Simulation summary

Task: estimate the DFT (r2SCAN) result for the (10-1) facet of Cr3Ir4MoO20 (P1).
Answer: surface formation energy 1.08 J m-2

Task: estimate the DFT (r2SCAN) result for the (100) surface of ScPdAs (F-43m).
Answer: surface formation energy 1.24 J m-2